Computed values

At the MACE-MPA-0 (machine-learned potential) level, MnNi6Pt (P4/mmm) (+2% uniaxial strain along [110]) shows an atomic volume of 11.9 Å³/atom.

At the r2SCAN+D3(BJ) level, MoSTe (P6_3mc) shows an atomic volume of 21.1 Å³/atom.